Computed values

## orthorhombic Lu₃Cu₃Ga₈ in Immm, #71, relaxed using the r2SCAN functional, a the shortest axis and c the longest
r²SCAN + SOC results
Sharvin conductance per unit area through the (111) plane: 0.308 ×10¹⁵ S/m²

## (100) surface of brookite (Pbca) TiO2, long axis a, with water at a chemical potential of -1.5 eV from a free molecule's energy at 0 K, lowest termination found
r²SCAN+rVV10 results
remark: not checked against measurements
surface energy: 1.37 J/m²
water coverage: 0 H2O per nm²

## a-InGaZnO₄ (low density, 5.53 g/cc), O atom (bonded to 3 In and 1 Zn at 1.98 to 2.27 Å), melt-quench model no. 5, without defects
r²SCAN with semicore states results
remark: such values missed their lab check; a learned potential made the glass; the sign means little, as η is near 1
C_Q(¹⁷O): 2.06 MHz

## gaseous Nb(NtBu)F3, name: (tert-butylimido)trifluoroniobium
binary-encounter-Bethe (BEB) theory on Hartree-Fock orbitals with an ωB97M-V threshold results
remark: not checked against measurements; Hartree-Fock's electronic state may differ from DFT's
total ionization cross section at an incident electron energy of 12 eV: 0.426 Å²
total ionization cross section at an incident electron energy of 15 eV: 1.29 Å²
total ionization cross section at an incident electron energy of 20 eV: 4.37 Å²
total ionization cross section at an incident electron energy of 30 eV: 10.2 Å²
total ionization cross section at an incident electron energy of 50 eV: 15.8 Å²
total ionization cross section at an incident electron energy of 70 eV: 17.6 Å²

## ferroelectric lithium niobate, Al_Nb
DFT-r2SCAN results
remark: this charge state isn't settled
Al site-projected magnetic moment inside the PAW augmentation sphere, defect charge +3: 0.00 Bohr magnetons
Al site-projected magnetic moment inside the PAW augmentation sphere, defect charge +1: 0.00 Bohr magnetons

## low quartz (silica), nearest-neighbor B_Si–C_O pair, charge -1, spin 1, about C1 symmetry, nucleus: O with 1 B at 1.47 Å and 1 Si at 1.58 Å, 2.53 Å from the atom with the most spin
r²SCAN on HSE06 geometries results
quadrupolar coupling constant χ of oxygen-17: -5.60 MHz
site spin magnetisation (Voronoi-cell integration): 0.028 electrons

## elementary step CNC* + * → CN* + C* on Ni(111)
harmonic transition-state theory on RPBE//rev-vdW-DF2 results
log10 k_fwd (s⁻¹) at 200 °C: 7.2
log10 k_fwd (s⁻¹) at 300 °C: 8.3
log10 k_fwd (s⁻¹) at 400 °C: 9.1
common logarithm of the rate constant of the back reaction in s⁻¹ per site, at 300 °C and unit coverages: 5.3

## aqueous [Sn(NH3)2(OH)(H2O)]⁺, seesaw, singlet
B3LYP-D4/C-PCM with 12 explicit outer waters results
mean coordination bond length ⟨Sn–NH3⟩: 2.354 Å
average Sn–OH bond length: 2.106 Å
mean Sn–O(aqua) distance: 2.811 Å
n_HB donated to outer-shell waters: 4
n_HB accepted from outer-shell waters: 3

## wurtzite zinc oxide in P6₃mc, #186, C_O, charge 0, spin 1, about C1 symmetry, nucleus: Zn with 3 O at 1.96 to 2.01 Å and 1 C at 2.01 Å, 2.01 Å from the atom with the most spin
r²SCAN on HSE06 geometries results
remark: the isotropic part lacks core polarization
isotropic hyperfine coupling constant of ⁶⁷Zn: 19.3 MHz
⁶⁷Zn anisotropic hyperfine constant b (A∥ = a + 2b): 5.13 MHz

## M-phase (P21/c) HfO₂ (100) film with 6 layers of metal ions and vacuum on both sides, +1.5% in-plane biaxial strain, unpassivated
r²SCAN+rVV10 results
remark: not checked against measurements
average metal–oxygen bond distance for surface O bonded to 2 cations: 1.97 Å
mean net Bader charge of surface O coordinated to 2 metal atoms: -1.21 e
average metal–oxygen bond distance for surface O bonded to 4 cations: 2.25 Å
mean net Bader charge of surface O coordinated to 4 metal atoms: -1.38 e

## hydroxyl-terminated bixbyite In₂O₃(111) with 3.4 bridging OH groups per square nanometer, surface O atom (bonded to H and 3 In; donating an H bond to S; 0.9 Å below the adsorbate-free surface's top heavy atom) beside reacted EtSH (split into C2H5S (on In) and H (on O)), adsorbed at a surface density of 0.56 × 10¹⁴ per cm²
r²SCAN+rVV10 results
remark: other products may be lower
oxygen–hydrogen bond length: 0.98 Å
smallest bond length d(O–In): 2.19 Å
length of the longest oxygen–indium bond: 2.39 Å
H···acceptor distance of the hydrogen bond donated to S: 2.36 Å

## the reaction CH3CC* → CH2CC* + H* on Sc/Si-terminated ScSi(010) (axes c < a < b)
r²SCAN+rVV10//rev-vdW-DF2 results
remark: not checked against measurements
reaction energy with each species adsorbed separately: -0.21 eV